Calculated properties

m-HfO2, tin–tantalum defect pair (SnHf–TaHf), charge 0, spin 1/2, about C1 symmetry, nucleus: Hf with 7 O at 2.05 to 2.24 Å, 3.96 Å from the atom with the most spin | r2SCAN on HSE06 geometries (remark: this charge is never the stable one) | net spin on the atom (in its Voronoi cell): 0.006 electrons